| Compound | System | Method | Remark | Activation barrier relative to the adsorbed state [eV] | E_TS relative to the separated reactants [eV] | Barrier for the reverse step, starting from the adsorbed products [eV] |
|---|---|---|---|---|---|---|
| OH-covered SiO2 (101) surface (α-cristobalite model) with 4.9 (Si-O)3Si-OH groups per nm² | etch step (*O)3Si(OH) + HBr(g) → (*O)3SiBr + H2O(g) (HBr replacing OH), 1.63 nm² slab cell | ωB97M-V//r²SCAN+rVV10 with a CCSD(T) cluster correction | r2SCAN+rVV10 missed its lab check on barriers | 1.07 | 0.81 | 1.00 |